Simulation summary

formula	case	method	interatomic separation r(Sn-N) for the 3 N atoms closest to Sn [Å]	longitudinal force constant ΦL(Sn–N) for the 3 N atoms nearest to Sn [eV/Å²]	distance between Sn and its 4th closest N neighbour [Å]	bond-stretching force constant k between Sn and its 4th closest N atom [eV/Å²]
aluminum nitride	substitutional Sn impurity at the Al site (Sn(Al)), q = +1	DFT (PBEsol)	2.03	13.4	2.05	11.4